DFT results

The (Ta_Hf–Lu_Hf) defect complex in baddeleyite-type hafnium oxide (lowest-energy configuration for each charge state) was studied in DFT-HSE06 (remark: its two charges lie on unlike sites or axes; not checked against measurements), where its ε(0/−) − Ev equals 4.79 eV, its pressure derivative of the (0/-1) level position above the valence-band maximum equals 13 meV/GPa and its pressure coefficient of EC − ε(0/-1) equals -13 meV/GPa.